Computed values

| formula | space group | system | functional | remark | result | experiment |
|---|---|---|---|---|---|---|
| GaAlPSb | R3m | - | PBE0@PBE | - | calculated band gap Eg 1.62 eV | - |
| KCrP2S7 | C2 | - | GGA-PBEsol | - | maximum site-projected spin moment 2.783 Bohr magnetons | - |
| tetragonal Sc2AlN3 | I4/mmm | (001) face, film thickness 13.0 Å | GGA-PBEsol | - | ionisation energy 3.10 eV | - |
| orthorhombic ScVSi2 | Pmn2_1 | (100) face, film thickness 3.6 Å | TPSS | doubtful: it includes the strain energy of another functional's geometry | E_surf 1.79 J/m2 | - |
| cubic EuO | Fm-3m | (110) face, film thickness 8.8 Å | r²SCAN | - | work function φ 2.48 eV | EuO (Fm-3m): work function = 1.8 eV |
| hexagonal MoSSe | P6_3mc | 2D sheet, 4-layer | r2SCAN+rVV10 | doubtful | ionisation energy 3.73 eV | - |
| FeCo2Pd | P4mm | (110) surface, 5.6 Å film | GGA-PBE | - | total magnetic moment per atom 1.71 μB per atom | - |
| β-WB | Cmcm | (001) face, film thickness 10.9 Å | GGA-PBE | - | density of states N(E) averaged over approximately EF ± 0.2 eV 0.581 states/eV per atom | - |
| CsCl-type RuAl | - | neutral vacant Al site, supercell size: 32 atoms | GGA-PBEsol | - | density of states N(E) averaged over approximately EF ± 0.4 eV 0.828 states/eV per atom | - |
| BiSbSe2Te | R3m | sheet, 3 layers | PBE+D3(BJ) | doubtful | ionisation energy 5.52 eV | - |
| rhombohedral Cs4CdAsP | R3m | Zn dopant on a Cd site, 1-in-4 replacement | GGA-PBEsol | - | calculated largest eigenvalue gap in the neighborhood of the Fermi level 0.677 eV; calculated energy of the lowest unoccupied state relative to the highest occupied state 0.677 eV | - |
| SnGeS2 | Pmc21 | sheet, 3 layers | HSE06@PBE | doubtful | ionisation energy 4.27 eV | - |
| cubic Ba6N2AsP | Fm-3m | - | PET-OMAD-S+D3(BJ) (machine-learned potential) | - | bulk elastic modulus 49 GPa | - |
| cubic LiAg2Ga | Fm-3m | Sn dopant on a Ga site, 1-in-8 replacement | PET-OMAD-S (machine-learned potential) | - | substitution energy -0.01 eV | - |
| monoclinic Ge2BiSbTe5 | Cm | - | WC | doubtful: it includes the strain energy of another functional's geometry | mixing energy relative to Ge2Sb2Te5 and Ge2Bi2Te5 in the Cm structure 0.714 meV/atom | - |
| rock-salt ZnO | Fm-3m | - | PBEsol+D3(BJ) | - | calculated band gap Eg 0.81 eV | ZnO (phase not stated): band gap = 3.2 eV (probably optical gap) |
| WZr3Se8 | Pmm2 | - | r²SCAN | - | calculated band gap Eg 0.00 eV | - |
| orthorhombic ordered NbAs0.5P0.5 | Imm2 | (010) face, film thickness 3.4 Å | LDA | doubtful: it includes the strain energy of another functional's geometry | E_surf 2.25 J/m2 | - |
| rhombohedral VWCN | R3m | (11-20) face, film thickness 6.0 Å | MACE-MPA-0 (machine-learned potential) | - | E_surf 2.04 J/m2 | - |
| Ca2N | R-3m | (11-20) surface, 3.6 Å film | LDA | doubtful: it includes the strain energy of another functional's geometry | E_surf 0.69 J/m2 | - |
| trigonal In3Ga2AlN6 | P3m1 | Cd dopant on an In site (site 3 of 3), 1-in-9 replacement | GGA-PBEsol | - | lattice constant a 3.328 Å; unit cell dimension c 16.56 Å; average distance from the impurity site to the 4 nearest atoms 2.176 Å; lattice volume change on a per-atom basis 0.042 % | - |
| trigonal WMoSTe3 | P3m1 | neutral Mo-on-S antisite defect, supercell size: 24 atoms | GGA-PBE | - | cell spin magnetic moment 0.064 Bohr magnetons; maximum site-projected spin moment 0.045 Bohr magnetons | - |
| nisbite (NiSb2) | - | - | r²SCAN | - | density of states N(E) averaged over approximately EF ± 0.4 eV 0.401 states/eV per atom | - |
| GaP | - | (110)-cut slab, thickness of about 10 Å, with substitution of the outermost P by Sb | r2SCAN+SOC | - | ionisation energy 4.24 eV | - |
| As2Sb2Se3Te3 | - | 2D sheet | GGA-PBE | doubtful | electron affinity (EA) 4.18 eV | - |
| cubic NbNiSi | F-43m | Ti dopant on a Nb site, 1-in-8 replacement | GGA-PBEsol | doubtful | density of states N(E) averaged over approximately EF ± 0.4 eV 0.740 states/eV per atom | - |
| orthorhombic Ni2Si | - | - | GGA-PBEsol | - | density of states N(E) averaged over approximately EF ± 0.4 eV 0.415 states/eV per atom | - |
| diamond cubic Si | Fd-3m | (110) face, H-terminated 7.7 Å slab | GGA-PBEsol | doubtful: it includes the strain energy of another functional's geometry | surface energy referenced to the bulk and molecular H2 0.180 J/m2 | - |
| cubic SrF2 | Fm-3m | (111) surface, 13.5 Å film | rev-vdW-DF2 | - | ionisation energy 7.85 eV | SrF2 (Fm-3m): ionisation energy = 10.96 eV (printed as work function, counted from valence band top) |
| trigonal ordered Sn0.2Si0.8C | P3m1 | B dopant on a C site (site 1 of 5), with 5% boron | GGA-PBE | doubtful | cell spin magnetic moment 0.245 Bohr magnetons; maximum site-projected spin moment 0.032 Bohr magnetons | - |
| Co2CSe | Pmn21 | (100) surface, 7.0 Å film | PW91 | doubtful: it includes the strain energy of another functional's geometry | E_surf 0.61 J/m2 | - |
| trigonal MgHgZn2S4 | P3m1 | (11-20) face, film thickness 7.8 Å | GGA-PBEsol | - | ionisation energy 6.10 eV | - |